Computed values

According to r²SCAN with HSE06 band edges, interstitial Co in MgZnO2 (Pmc21) (an ordered alloy, with the pure elements as reservoirs) (remark: a lower state may be missing; an unsure finite-size correction; not checked against measurements) has an E_form (EF at midgap) of 2.03 eV and a ground-state defect charge for EF − EV = Eg/2 of 2 e.
According to PBEsol ΔSCF on r²SCAN+rVV10 geometries, an N atom (in C6H17N2OZr; bonded to 2 C and Zr; one of 2 alike) of the adsorbed product of the step O-Zr(NEtMe)3* + H2O → O-Zr(NEtMe)2(OH)* + HNEtMe (earlier: Zr(NEtMe)4 binds at O-H and loses NEtMe as HNEtMe) on silanol-terminated SiO2 (α-cristobalite, (101) face) with 4.9 single ≡Si–OH sites per nm² (θ = 0.61 nm⁻²) (remark: not checked against measurements; the product may have lower forms) has a N 1s binding energy shift relative to N bonded to 2 C and Zr in gas-phase TEMAZ of 0.09 eV.
According to PBE0-D3(BJ)/SMD//B3LYP-D4, the breaking of the Si-N bond of the SiN_x model cluster Si(NH2)(OH)2-N(SiH3)2 by the H3PO4/H3O⁺ pair in water (3 additional explicit water molecules, 1 M preassociated etchant, associative pathway) (remark: this method missed its lab check; probably overstates the barrier, as another protonated group would leave first; ωB97M-V's Si-N barriers are far below those from measured etch rates) has a free energy of activation ΔG_act (25 °C, max. rise from reactants or any prior minimum) of 36.5 kJ mol⁻¹ and a log10(k_Eyring/s⁻¹) per bond at 25 °C with 1 mol/L pre-associated etchant of 6.4.
At the r²SCAN+rVV10 level, polar orthorhombic (Pca21) ZrO2 with Ba on 3.12% of the cation sites and Mo on 3.12% of the cation sites (stress-free, one quasi-random Zr30BaMoO64 cell, uniform polarization reversal with the polar and spacer layers swapping roles) shows an anion switching displacement relative to the cations (mean) of 0.565 angstrom and an effective charge per anion over the polarization reversal path of -1.96 e.
At the r2SCAN level, a complex of a N atom occupying an O lattice site and a native Zn interstitial (N_O–Zn_i) in wurtzite ZnO (No. 186) (charge +1, C1 symmetry, local vibrational mode: the 3rd highest of 3 found about its light atoms, mostly of atoms other than the defect's N, in a phonon gap) shows a kinetic energy fraction of the mode localized on a Zn neighbor at 1.93 Å from the defect N of 0.17, a kinetic energy fraction of the mode localized on a Zn neighbor at 1.98 Å from the defect N of 0.13, a kinetic energy fraction of the mode localized on a Zn neighbor at 2.04 Å from the defect N of 0.12, a kinetic energy fraction of the mode localized on a Zn neighbor at 2.02 Å from the defect N of 0.05 and a kinetic energy fraction of the mode localized on a Zn neighbor at 1.96 Å from the defect N of 0.03.
According to rev-vdW-DF2, Mo((CH3)3CN)2(N(CH3)2)2 adsorbed on Mo(321) precovered with 5.4 Si per nm² (periodic surface cell of 1.67 square nanometres) has a minimum Mo(ads)-Mo(surf) bond distance of 2.59 angstrom, a d_min(Mo–Si), adsorbate Mo to surface Si of 2.91 angstrom, a d_min(N–Si), adsorbate N to surface Si of 1.79 angstrom, a d_min(N–Mo), adsorbate N to surface Mo of 2.08 angstrom, a max. C-C bond length (adsorbate) of 1.56 angstrom and a longest Mo–N bond in the adsorbed species of 2.39 angstrom.
At the CCSD(T)//ωB97X-D3(BJ) level, the gas-phase abstraction pathway from Al(CH3)3 + O to Al(CH2)(CH3)2 + OH (remark: the same calculation in ωB97M-V missed its lab check on activation energies; the saddle lies below the separated products) shows a TS enthalpy relative to isolated reactants (triplet surface, T = 298 K) of -102.4 kJ mol⁻¹.
According to ωB97M-V//r²SCAN+rVV10, SiMe3(NMe2) adsorbed on bare α-Al2O3(1-102) (undissociated, 0.82 molecules/nm²) (remark: not checked against measurements) has an adsorption energy E_ads (negative = exothermic) of -1.93 eV.
At the rev-vdW-DF2 level, the reaction CH3OH* → CH3* + OH* on Ru(10-15) precovered with 1.8 PhEt per nm² (1.69 nm² cell, PhEt: ethylbenzene) (remark: this method missed its lab check on clean surfaces' barriers; only an estimate, as no saddle converged) shows a forward barrier Ea,fwd, referenced to the adsorbed reactant of 1.52 eV, an activation energy of the reverse reaction from the separately adsorbed products of 2.87 eV and a TS energy vs. gas-phase reactant of 0.87 eV.
According to r²SCAN ΔSCF on r²SCAN+rVV10 geometries, a C atom (bonded to 3 H and N; one of 8 alike) of intact adsorbed Zr(NMe2)4 on clean W(110) surface (θ = 0.88 nm⁻²) (remark: its lab check passed, but had no case like this; at best metastable, as a reacted form is lower) has a BE(C 1s) relative to the Fermi edge with single-line experimental calibration of 285.55 eV.
According to r²SCAN-D4//ωB97X-D3(BJ), an intermediate of the gas-phase silylation Cu(dmap)2 + SiHCl3 → Cu(SiCl3)(dmap) + Hdmap (doublet, whose only reacting bonds are the old Cu-O and the new H-O; Hdmap: 1-dimethylamino-2-propanol, dmap: 1-dimethylamino-2-propoxide) (remark: not checked against measurements) has a H_rel (298 K, separated reactants as zero) of 22.9 kJ mol⁻¹.
According to r2SCAN, Li_i point defect near the interface of a-HfO2 on a-InGaZn4O7 (1.6 Å into the amorphous InGaZn4O7 from interface 2, bonded to 4 O + 1 Zn at charge +1, Fermi level at the VBM of amorphous InGaZn4O7, against bcc Li) (remark: one site in one model; includes a wider rearrangement of the stack; not checked against measurements) has a ΔHf (q = +1) of -3.28 eV.